DFT results

- amorphous Si3N4 with 4.3 F and 4.3 NH per nm², reaction N-H* + HfCp(NMe2)3 → N-Hf(C5H5)(NMe2)2* + HNMe2 (HfCp(NMe2)3 = (cyclopentadienyl)tris(dimethylamido)hafnium), 1.16 nm² cell, gas at 10 Pa: transition-state theory on r2SCAN+rVV10 (remark: this method missed its lab check on sticking probabilities; crowded by its periodic images; its edge-sharing tetrahedra may be unusually reactive; one patch of a glass that a learned potential made; other bonds change too; the adsorbed molecule has a nearly broken bond; the slab has a lower form) Arrhenius Ea of the reaction from the adsorbed state at 250 °C 0.59 eV, log₁₀ of the Arrhenius prefactor for the surface reaction starting from the adsorbed state, in s⁻¹, at 250 °C 12.5, lg(k/s⁻¹) for the reaction starting from the adsorbed state, 250 °C 6.8
- a 4-atom Mo cluster on bare α-MoO3(010), lowest form found, unreacted with the surface: r2SCAN+rVV10 (remark: this method missed its lab check; an atom lies within the surface; a larger cell may hold a lower, longer shape; the program warned about an electronic state) energy per atom to break the cluster up completely into isolated adatoms on the surface 0.15 eV, energy cost of splitting off one atom as an isolated adatom -0.22 eV, formation energy per metal atom (reference: bulk metal) 1.02 eV, Eb = (E_slab + n E_atom − E_cluster/slab)/n 4.97 eV, reaction energy for dissociation into adsorbed fragments of 2 and 2 atoms -0.88 eV
- baddeleyite-type hafnium oxide, La incorporated on the Hf sublattice, total magnetic moment 1 μB for q = 0 and 0 μB for q = -1: DD-r2SCAN (remark: such barriers missed their lab check, and real ones can be far lower) classical e⁻ capture barrier (CCD curve crossing, q_initial = 0) 1.68 eV
- clean TiN(100), RuO4 adsorbed on a full inhibitor layer of ethanethiol (bound by EtSH → C2H5S* + ½ H2; 5.0 per nm²), less one molecule per cell,, surface cell area 1.78 nm²: transition-state theory on optB88-vdW//r2SCAN+rVV10 (remark: not checked against measurements; with estimated vibrations) Arrhenius activation energy of molecular desorption at 250 °C 6.00 eV, decadic logarithm of the molecular desorption rate constant in s⁻¹ at 150 °C -53.7, decadic logarithm of the molecular desorption rate constant in s⁻¹ at 250 °C -40.0, decadic logarithm of the molecular desorption rate constant in s⁻¹ at 350 °C -30.7
- carbon (C) [Fd-3m], Cl at a substitutional site, defects of charge +1 at 1 × 10²⁰ cm⁻³, no scattering by free electrons or holes: HSE06 (partly with r2SCAN force constants) + T-matrix and Boltzmann transport (remark: the same calculation in r2SCAN missed its lab check on dopants that give free carriers; from a small supercell, whose images affect the defect strongly) phonon thermal conductivity at 200 K 971 W/m·K, phonon thermal conductivity at 400 K 435 W/m·K, phonon thermal conductivity at 600 K 380 W/m·K
- gaseous vinyltrimethylsilane (SiMe3(vinyl)), C atom (bonded to 3 H and Si; one of 3 alike), free molecule: r2SCAN+rVV10 bond length d(C-H) 1.09 Å, bond length d(C-Si) 1.87 Å
- surface reaction CH3NCH2_ads → CH3N_ads + CH2_ads on Al3Ta(110), Al termination: optB88-vdW//rev-vdW-DF2 (remark: the same calculation in rev-vdW-DF2 missed its lab check) activation barrier relative to the adsorbed reactant 0.96 eV, ETS − E(gas-phase reactant) -0.64 eV
- aqueous [CrOF5]⁻, octahedral, singlet: B3LYP-D4/C-PCM with no outer waters zero-point vibrational energy (ZPVE) 36.7 kJ mol⁻¹, coordination number of the Cr center 6
- zinc selenide (ZnSe) [F-43m], ISF lying in the (111) plane: PBEsol on r2SCAN geometries electron potential-energy step across the fault, towards the cation face 0.008 eV
- a 2-atom Nb cluster on monolayer MoS2, lowest form found, unreacted with the surface: HSE06+D3(BJ)//r2SCAN+rVV10 (remark: the same calculation in r2SCAN+rVV10 missed its lab check) energy per atom to break the cluster up completely into isolated adatoms on the surface 0.88 eV, energy cost of splitting off one atom as an isolated adatom 1.76 eV, Eb = (E_slab + n E_atom − E_cluster/slab)/n 3.73 eV
- bare GaAs(110), surface Ga atom (bonded to 2 As, and to 2 O of the adsorbate; 0.6 Å below the adsorbate-free surface's top heavy atom) beside reacted O3 (split into O2 (on As and Ga) and O (on Ga)), coverage 0.74 per nm²: r2SCAN on r2SCAN+rVV10 geometries (remark: other products may be lower) ground-state Bader charge of Ga 1.17 e, Bader charge on core-ionised Ga, counting the hole's positive charge 1.23 e
- gaseous SnMe2(NEt2), name: (diethylamido)dimethyltin: ωB97M-V//ωB97X-D3(BJ) (remark: not checked against measurements) adiabatic electron affinity (AEA) 1.71 eV
- otherwise H-covered 4H-SiC(0001), reaction CH3* + H* → CH2* + H2(g) (elimination from an adsorbed fragment; the group's H leaves with the other site's H, and its C atom bonds to that site) at two neighbouring top atoms (Si-CH3 and Si-H), 0.98 nm² cell: r2SCAN+rVV10 post-reaction bond distance R(C-Si) of the newly formed bond 1.99 Å
- C at the coincidence boundary between Ru (0001) and hexagonal wurtzite AlN (000-1) terminated by N, one solute atom per 0.76 nm², with AlN strained 0.5% and 0.5% to fit a 4:3 surface-cell match at 30° rotation: GGA-PBEsol (remark: the same calculation in r2SCAN missed its lab check; an idealized interface, with no sites tried inside the AlN; includes a transfer of charge that parted faces wouldn't have) change in Griffith work of interfacial separation per solute atom (Rice-Wang, negative if embrittling), solute on the AlN fracture surface -3.07 eV
- Ti(CH3)Cl3* → TiCl3* + CH3* on Si-terminated C54-TiSi2(111): harmonic transition-state theory on RPBE//rev-vdW-DF2 (remark: the surface itself rearranges) decadic logarithm of the forward rate coefficient in s⁻¹ at 200 °C 8.0, decadic logarithm of the forward rate coefficient in s⁻¹ at 300 °C 8.8, decadic logarithm of the forward rate coefficient in s⁻¹ at 400 °C 9.3, log10(k_rev/s⁻¹) at 300 °C, per site at unit coverages 5.0, log10 of the reactive sticking coefficient at 300 °C -10.6
- polar orthorhombic HfO2 (space group 29) with cation-site Nd at 6.25% and compensating O vacancies on 1.56% of the O sublattice, (001) film, -2% biaxial strain, Hf30Nd2O63 SQS cell, single domain, axis 1 = long axis, axis 3 ∥ P (fluorite reference): r2SCAN+rVV10 clamped-ion piezoelectric coefficient e33 0.62 C/m2, internal-strain contribution to the piezoelectric constant e33 -1.63 C/m2, C33 at fixed internal atomic coordinates 458 GPa
- free-standing single layer of 1T-SnSe2 with one adsorbed fluorine atom: r2SCAN+rVV10 + spin-orbit coupling (remark: the same atoms are lower as another defect; such values missed their lab check) (+2/+1) thermodynamic transition level above the valence band edge -0.36 eV, (+2/+1) thermodynamic transition level below the conduction band edge 1.44 eV, absolute (+2/+1) transition level (vacuum level = 0) -6.65 eV, (+1/0) thermodynamic transition level above the valence band edge 0.36 eV, (+1/0) thermodynamic transition level below the conduction band edge 0.72 eV, absolute (+1/0) transition level (vacuum level = 0) -5.94 eV
- aluminum nitride (AlN), H incorporated on the N sublattice, off-site H (H_i-vacancy-like), q = -1, total spin moment 1 μB: GGA-PBEsol (remark: from a small supercell, whose images affect the defect strongly) on-site IFC of H (softest axis) 3.2 eV/Å², H self-force constant in the principal direction of intermediate stiffness 4.0 eV/Å², on-site force constant of H along the stiffest direction 7.7 eV/Å²
- rutile TiO2, (101) film strained 25% of the way to the lattice of IrO2, space group P21/c: HSE06 on r2SCAN+rVV10 geometries (remark: not checked against measurements) calculated band gap 3.41 eV
- clean RuAl(110), surface Al atom (bonded to 6 Ru and 4 Al, and to Cl of the adsorbate; level with the adsorbate-free surface's top heavy atom) beside reacted AlMe2Cl (split into C2H6Al (on Ru) and Cl (on Al and Ru)), adsorbate coverage of 1.00 per nm²: r2SCAN ΔSCF on r2SCAN+rVV10 geometries (remark: its lab check passed, but had no case like this; its calibration, in a metal, may not carry over; other products may be lower) binding energy of the Al 2p3/2 photoemission line (zero at the Fermi level, calibrated using one measured line) 72.41 eV
- gas-phase reaction SiH3(NHEt) → SiH4 + HN=CHMe: transition-state theory on ωB97M(2)//PBE0-D3(BJ) (remark: not checked against measurements) log10 k∞ (s⁻¹) at 200 °C -23.2, log10 k∞ (s⁻¹) at 300 °C -16.9, log10 k∞ (s⁻¹) at 400 °C -12.5
- Al(CH3CH(CH2)CH3)2(acac) on Al/Ni-terminated NiAl(110), acac: acetylacetonate: rev-vdW-DF2 d_min(C–Ni), adsorbate C to surface Ni 2.05 Å, d_min(O–Al), adsorbate O to surface Al 1.86 Å, d_min(C–Al), adsorbate C to surface Al 2.51 Å, largest Al-C bond length inside the adsorbate 1.99 Å, largest C-C bond length inside the adsorbate 1.54 Å, largest Al-O bond length inside the adsorbate 1.90 Å
- amorphous Si44N62H26 (a model of SiN:H at 20 at.% H concentration), reaction Si-N + H2O → Si-OH + H-N of one molecule with one Si-N bond, at one 1.79 Å bond picked for a low transition state and for a low product, with the attacked Si bonded to 1 H and 3 N, and the leaving N to 1 H and 2 Si at angles of 109° and 136° to the bond: PBE0-D3(BJ) on r2SCAN+rVV10 geometries (remark: barely checked against measurements; the glass is a bond-switching model; probably about 0.2 eV too low, to judge by coupled cluster on molecules) E_act with respect to the molecule's most favorable state next to the bond 0.65 eV
- pseudomorphic Mo on Pd(110): RPBE (remark: the same calculation in r2SCAN+rVV10 missed its lab check on wetting; the program warned about an electronic state; the slab's magnetism may be an artefact) energy change per atom on transferring metal from its unstrained bulk to monolayer 1 (negative when it wets) 0.97 eV, formation energy per atom of monolayer 2 relative to the unstrained bulk metal 0.06 eV, formation energy per atom of monolayer 3 relative to the unstrained bulk metal 0.28 eV, change in surface energy on adding the first monolayer, relative to the bulk metal 1.39 J m-2, first-layer binding energy per atom with respect to isolated gas-phase atoms (positive if bound) 4.68 eV
- a-SiO2 (low density) containing one interstitial Mg atom, defect charge +1, EF at mid-gap, mean over cells (lowest-energy site in each): PBEsol on r2SCAN geometries (remark: not checked against measurements; the glass is a bond-switching model) E_sol vs. bulk Mg 0.90 eV, solution energy relative to a free Mg atom -0.82 eV
- SiO2 on strain-free, (001)-oriented Si0.75Ge0.25, model's 4 Si atoms bonded to two Si, one Ge and one O in the Si0.75Ge0.25 in a stack: PBEsol on HSE06 geometries (remark: atoms' shifts narrowly missed their lab check; one small model of the interface; the alloy is an ordered stand-in; the frozen core made Si's shifts 12% too large in test molecules) avg. initial-state Si 2p CLS vs. mean BE in the Si0.75Ge0.25 interior 0.50 eV, minimum silicon 2p binding energy shift excluding final-state effects, measured from the average line inside the Si0.75Ge0.25 0.40 eV, Si 2p core-level BE shift (initial state, highest value, relative to the mean inside the Si0.75Ge0.25) 0.65 eV
- zinc-blende Ge0.5Si0.5, Fe incorporated on the Ge sublattice: r2SCAN with HSE06 band edges (remark: less sure for a partly filled d or f shell; a charge may not be stable; this method missed its lab check) (-1/-2) thermodynamic transition level above the valence band edge 0.99 eV, (-1/-2) thermodynamic transition level below the conduction band edge 0.11 eV
- β-Ga2O3 [C2/m], Te on O's site, on the O site with 3 Ga neighbours at a mean 1.91 Å, net spin 1 μB at charge +5 and 0 μB at charge +4: HSE06 (remark: it has rearranged away from the named sites; one charge is never the lowest (negative U); the same atoms are lower as another defect; an unsure charge correction; the host also self-traps holes; such energies were too low in their lab check) vertical hole photoionization energy of the defect in charge state +5 2.38 eV
- germanium-doped 4H-SiC (P6_3mc) containing 1.3×10²¹ cm⁻³ of substitutional Ge_C (2.78% of that sublattice), neutral dopant in a periodic supercell, quasi-cubic site with 4 Si neighbors, undoped r2SCAN lattice parameters, 3m site symmetry, without SOC: TASK on r2SCAN geometries (remark: not checked against measurements; another form is close in energy, and other methods may prefer it) scattering potential of the dopant for conduction electrons (product of cell volume and r.m.s. matrix element, wave vector change 0.79 Å⁻¹, 0.40 eV from the band edge) 11 eV Å³
- Si-Si bond oxidation by peracetic acid in water (Si cluster model SiH(SiH3)(OH)-SiH3), reactants plus 3 explicit H2O, etchant conc. 1 M, multistep oxidative route: PBE0-D3(BJ)/SMD//B3LYP-D4 (remark: this method missed its lab check; the change with temperature is unreliable) common logarithm of the transition-state theory (TST) rate per bond per second in 1 molar etchant at 80 °C 0.1
- gaseous cyclo[CH(CH(CH3)2)CH2CH2CH(CH3)CH2CH2], 10 Pa partial pressure, N2 buffer gas at 100 Pa: unimolecular rate theory on PBE0-D3(BJ) (remark: the same calculation in ωB97M-V missed its lab check on main-group rates; faster routes may be missing) upper bound on the total one-step unimolecular decomposition rate constant, as log10(k/s⁻¹), at 100 °C -24.0, upper bound on the total one-step unimolecular decomposition rate constant, as log10(k/s⁻¹), at 200 °C -14.4, upper bound on the total one-step unimolecular decomposition rate constant, as log10(k/s⁻¹), at 300 °C -8.1, upper bound on the total one-step unimolecular decomposition rate constant, as log10(k/s⁻¹), at 400 °C -3.7, lower-limit temperature for total one-step unimolecular decomposition at 0.01 s⁻¹ 450 °C
- copper (Cu) [Fm-3m], free-standing [111] NW (diameter 0.48 nm), 10 atoms/cell, 300 K, I ∥ wire axis: RPBE on rescaled r2SCAN geometries (remark: not checked against measurements; partly reconstructed from the ideal cut) ballistic conductance Gb with EF shifted by -0.2 eV 3.00 G₀, ballistic conductance Gb with EF shifted by -0.1 eV 3.00 G₀, ballistic conductance Gb with EF shifted by +0.1 eV 3.00 G₀, ballistic conductance Gb with EF shifted by +0.2 eV 2.95 G₀